Calculated properties

Crystal; Symmetry; Case; Functional; Remark; Result; lab value
VCo2Ni13Ga4; P4/mmm, No. 123; -; PBE; -; "lattice constant a 3.563 Å; unit-cell edge length c 17.91 Å"; -
MgMn2F8; I422, No. 97; -; PBE+U; -; "lattice constant a 5.264 Å; unit-cell edge length c 9.926 Å"; -
Ni2Cu2N; P4/mmm; +0.8% uniaxial strain along [110]; PBEsol; -; "lattice constant a 3.777 Å; unit-cell edge length c 3.637 Å; volumetric mass density 8.274 g/cm3; mean nearest-neighbour distance 2.007 Å; shortest center-to-vertex distance in the Ni coordination polyhedron 1.819 Å; longest Ni–neighbour distance in the first coordination sphere 2.687 Å"; -
Ta7Ni6C8; P6/m, No. 175; -; PBE; -; "lattice constant a 9.615 Å; unit-cell edge length c 2.997 Å"; -
VMnAg5; Cm; -; PBEsol; not the ground state; "lattice constant a 9.028 Å; unit-cell edge length b 3.938 Å; unit-cell edge length c 6.376 Å; volumetric mass density 9.528 g/cm3; mean nearest-neighbour distance 2.799 Å; angle between the a and c axes of the conventional cell 97.19 deg"; -
Ru4Ir3; P3m1, No. 156; at 6 GPa; PBEsol; -; "lattice constant a 2.693 Å; unit-cell edge length c 29.97 Å; volumetric mass density 17.31 g/cm3; mean nearest-neighbour distance 2.623 Å; shortest center-to-vertex distance in the Ru coordination polyhedron 2.586 Å; longest Ru–neighbour distance in the first coordination sphere 2.693 Å"; -
γ′-Fe3NiN; -; at 6 GPa; PBEsol; -; "lattice constant a 3.661 Å; volumetric mass density 8.130 g/cm3; mean nearest-neighbour distance 1.982 Å; shortest center-to-vertex distance in the N coordination polyhedron 1.830 Å; longest N–neighbour distance in the first coordination sphere 1.830 Å; relative change in volume ΔV/V_0 -4.373 %"; Fe3NiN (cubic, Pm-3m) at ambient pressure: a = 3.79 Å (293 K)
Ta3MoO6; R3, No. 146; +0.5% [0001] uniaxial strain; PBEsol; -; "lattice constant a 4.816 Å; unit-cell edge length c 16.66 Å; volumetric mass density 10.94 g/cm3; mean nearest-neighbour distance 2.090 Å; shortest center-to-vertex distance in the Mo coordination polyhedron 2.115 Å; longest Mo–neighbour distance in the first coordination sphere 2.148 Å"; -
Pt3Ni3Sn2; P-4m2, No. 115; -0.8% [110] uniaxial strain; PBEsol; -; "lattice constant a 3.830 Å; unit-cell edge length c 7.808 Å; volumetric mass density 14.48 g/cm3; mean nearest-neighbour distance 2.684 Å; shortest center-to-vertex distance in the Ni coordination polyhedron 2.673 Å; longest Ni–neighbour distance in the first coordination sphere 2.770 Å"; -
MoSbBr; P-6m2, No. 187; at 1 GPa; PBE+D3(BJ); -; "lattice constant a 3.227 Å; unit-cell edge length c 14.09 Å; volumetric mass density 7.780 g/cm3; mean nearest-neighbour distance 2.712 Å; shortest center-to-vertex distance in the Mo coordination polyhedron 2.646 Å; longest Mo–neighbour distance in the first coordination sphere 2.777 Å"; -
TaNbAl6; C2/m; at 8 GPa; PBEsol; -; "lattice constant a 9.184 Å; unit-cell edge length b 3.761 Å; unit-cell edge length c 7.523 Å; volumetric mass density 6.104 g/cm3; mean nearest-neighbour distance 2.658 Å"; -
Ta3NbCN3; Cm, No. 8; at 6 GPa; r2SCAN; -; "lattice constant a 13.13 Å; unit-cell edge length b 3.167 Å; unit-cell edge length c 5.469 Å; volumetric mass density 11.06 g/cm3; mean nearest-neighbour distance 1.997 Å; shortest center-to-vertex distance in the N coordination polyhedron 1.978 Å"; -